1. amorphous In-Ga-Zn oxide (In:Ga:Zn = 3:2:1), In atom (bonded to 5 O; 3.85 Å from the defect) at interstitial H (charge -1; as H on metal; nearest metals Zn at 1.8 Å, In at 1.8 Å, In at 2.7 Å, Zn at 3.3 Å and Zn at 3.3 Å): LAK on r²SCAN geometries (remark: such values missed their lab check, which had only other elements; a learned potential made the glass; usually not the lowest form at this charge) nuclear quadrupole interaction constant C_Q(¹¹⁵In) 235 MHz
2. amorphous In-Ga mixed oxide with a molar In-to-Ga ratio of 3:1, In atom (bonded to 6 O; 3.20 Å from the defect) at interstitial H (charge +1; as a hydroxyl; nearest metals Ga at 2.2 Å, In at 2.6 Å, In at 3.0 Å, Ga at 3.1 Å and In at 3.2 Å): LAK on r²SCAN geometries (remark: such values missed their lab check, which had only other elements; a learned potential made the glass) nuclear quadrupole interaction constant C_Q(¹¹⁵In) 183 MHz
3. amorphous oxide with a metal composition of In:Ga:Zn = 5:1:3, In atom (bonded to 5 O; 3.77 Å from the defect) at an O vacancy holding one H (charge -1; as H on metal; the missing O was bonded to 1 In, 1 Ga and 1 Zn; nearest metals Zn at 1.5 Å, In at 2.1 Å, Ga at 2.5 Å, Zn at 3.3 Å and Zn at 3.4 Å): r²SCAN (remark: such values missed their lab check, which had only other elements; a learned potential made the glass; it may ionize in a larger cell; metals trap two of the electrons, and in HSE06 such forms are almost never as stable as charge +1; the sign means little, as η is near 1) nuclear quadrupole interaction constant C_Q(¹¹⁵In) 334 MHz, EFG asymmetry parameter η 0.92
4. amorphous In-Ga mixed oxide with a molar In-to-Ga ratio of 2:1, In atom (bonded to 6 O at 2.10 to 2.24 Å), defect-free, quenched sample 3: r²SCAN with semicore states (remark: such values missed their lab check, which had only other elements; a learned potential made the glass) nuclear quadrupole interaction constant C_Q(¹¹⁵In) 136 MHz
5. amorphous In-Zn oxide (In:Zn = 1:2), In atom (bonded to 4 O and 1 H; to 4 O without the defect; 1.87 Å from the defect) at an O vacancy holding one H (charge +1; as H on metal; the missing O was bonded to 1 In and 3 Zn; nearest metals Zn at 1.7 Å, In at 1.9 Å, Zn at 2.2 Å, Zn at 2.7 Å and In at 3.3 Å): LAK on r²SCAN geometries (remark: such values missed their lab check, which had only other elements; a learned potential made the glass) nuclear quadrupole interaction constant C_Q(¹¹⁵In) -185 MHz
6. amorphous In-Zn mixed oxide with a molar In-to-Zn ratio of 1:5, In atom (bonded to 6 O; 2.70 Å from the defect) at interstitial H (charge +1; as a hydroxyl; nearest metals Zn at 2.4 Å, Zn at 2.4 Å, Zn at 2.5 Å, In at 2.7 Å and Zn at 2.7 Å): LAK on r²SCAN geometries (remark: such values missed their lab check, which had only other elements; a learned potential made the glass) nuclear quadrupole interaction constant C_Q(¹¹⁵In) 199 MHz
7. am-In₂O₃, In atom (bonded to 5 O; 2.54 Å from the defect) at interstitial H (charge -1; as a hydroxyl; nearest metals In at 2.5 Å, In at 2.6 Å, In at 2.8 Å, In at 2.8 Å and In at 3.0 Å): HSE06 on r²SCAN geometries (remark: such values missed their lab check, which had only other elements; a learned potential made the glass; it may ionize in a larger cell; metals trap two of the electrons, and in HSE06 such forms are almost never as stable as charge +1; includes a lasting rearrangement of the glass) nuclear quadrupole interaction constant C_Q(¹¹⁵In) -245 MHz
8. amorphous In-Ga mixed oxide with a molar In-to-Ga ratio of 1:5, In atom (bonded to 6 O; 3.71 Å from the defect) at interstitial H (charge -1; as H on metal; nearest metals Ga at 1.6 Å, Ga at 1.9 Å, Ga at 2.6 Å, Ga at 2.9 Å and Ga at 3.0 Å): LAK on r²SCAN geometries (remark: such values missed their lab check, which had only other elements; a learned potential made the glass; usually not the lowest form at this charge; the sign means little, as η is near 1) nuclear quadrupole interaction constant C_Q(¹¹⁵In) -266 MHz
9. amorphous oxide with a metal composition of In:Ga:Zn = 10:1:1, In atom (bonded to 5 O at 2.08 to 2.19 Å), defect-free, quenched sample 5: LAK on r²SCAN geometries (remark: such values missed their lab check, which had only other elements; a learned potential made the glass) nuclear quadrupole interaction constant C_Q(¹¹⁵In) 227 MHz
10. amorphous In-Ga oxide (In:Ga = 1:1), In atom (bonded to 6 O; to 5 O without the defect; 2.74 Å from the defect) at interstitial H (charge +1; as a hydroxyl; nearest metals In at 2.5 Å, Ga at 2.7 Å, In at 2.7 Å, In at 2.8 Å and Ga at 2.9 Å): LAK on r²SCAN geometries (remark: such values missed their lab check, which had only other elements; a learned potential made the glass) nuclear quadrupole interaction constant C_Q(¹¹⁵In) -372 MHz
11. amorphous In-Ga-Zn oxide (In:Ga:Zn = 3:1:1), In atom (bonded to 6 O; 3.65 Å from the defect) at an O vacancy holding one H (charge -1; as H on metal; the missing O was bonded to 2 In and 2 Zn; nearest metals Zn at 1.7 Å, Zn at 1.9 Å, In at 2.4 Å, Zn at 2.5 Å and Ga at 3.2 Å): LAK on r²SCAN geometries (remark: such values missed their lab check, which had only other elements; a learned potential made the glass; it may ionize in a larger cell; metals trap two of the electrons, and in HSE06 such forms are almost never as stable as charge +1; includes a lasting rearrangement of the glass) nuclear quadrupole interaction constant C_Q(¹¹⁵In) -168 MHz
12. amorphous In-Zn oxide (In:Zn = 5:1), In atom (with a share of the trapped electrons; neighbours O at 2.14, 2.16, 2.17 and 2.18 Å; nearest metal In at 3.05 Å; 5.47 Å from the defect) at interstitial H (charge -1; as a hydroxyl; nearest metals In at 2.6 Å, In at 2.7 Å, In at 2.7 Å, In at 3.0 Å and In at 3.1 Å): r²SCAN (remark: such values missed their lab check, which had only other elements; a learned potential made the glass; it may ionize in a larger cell; metals trap two of the electrons, and in HSE06 such forms are almost never as stable as charge +1; includes a lasting rearrangement of the glass) nuclear quadrupole interaction constant C_Q(¹¹⁵In) -76 MHz, EFG asymmetry parameter η 0.55
13. amorphous In-Ga mixed oxide with a molar In-to-Ga ratio of 1:2, In atom (with a share of the trapped electrons; neighbours O at 2.13, 2.16, 2.16 and 2.17 Å; nearest metal In at 3.06 Å; 2.77 Å from the defect) at interstitial H (charge -1; as a hydroxyl; nearest metals Ga at 2.4 Å, In at 2.8 Å, Ga at 2.9 Å, Ga at 3.1 Å and Ga at 3.4 Å): r²SCAN (remark: such values missed their lab check, which had only other elements; a learned potential made the glass; metals trap two of the electrons, and in HSE06 such forms are almost never as stable as charge +1; the sign means little, as η is near 1) nuclear quadrupole interaction constant C_Q(¹¹⁵In) 151 MHz, EFG asymmetry parameter η 0.99
14. amorphous In-Zn mixed oxide with a molar In-to-Zn ratio of 2:1, In atom (bonded to 6 O; to 5 O without the defect; 2.81 Å from the defect) at an O vacancy (charge 0; the missing O was bonded to 4 In; nearest metals In at 1.7 Å, In at 2.4 Å, In at 2.5 Å, In at 2.8 Å and Zn at 3.7 Å): LAK on r²SCAN geometries (remark: such values missed their lab check, which had only other elements; a learned potential made the glass; includes a lasting rearrangement of the glass) nuclear quadrupole interaction constant C_Q(¹¹⁵In) 331 MHz
15. amorphous In-Zn oxide (In:Zn = 1:1), In atom (with a share of the trapped electrons; neighbours O at 2.08, 2.11, 2.45 and 2.55 Å; nearest metal Zn at 2.55 Å; 1.84 Å from the defect) at an O vacancy (charge 0; the missing O was bonded to 1 In and 2 Zn; nearest metals Zn at 1.7 Å, In at 1.8 Å, Zn at 2.3 Å, Zn at 3.4 Å and Zn at 3.5 Å): LAK on r²SCAN geometries (remark: such values missed their lab check, which had only other elements; a learned potential made the glass; the structure isn't a minimum in HSE06; the sign means little, as η is near 1) nuclear quadrupole interaction constant C_Q(¹¹⁵In) -420 MHz, EFG asymmetry parameter η 0.87
16. amorphous In-Ga-Zn oxide (In:Ga:Zn = 2:1:3), In atom (bonded to 6 O; 3.73 Å from the defect) at interstitial H (charge -1; as H on metal; nearest metals Zn at 1.9 Å, In at 1.9 Å, Zn at 2.1 Å, Zn at 2.2 Å and In at 3.4 Å): r²SCAN (remark: such values missed their lab check, which had only other elements; a learned potential made the glass; usually not the lowest form at this charge; includes a lasting rearrangement of the glass) nuclear quadrupole interaction constant C_Q(¹¹⁵In) 215 MHz, EFG asymmetry parameter η 0.66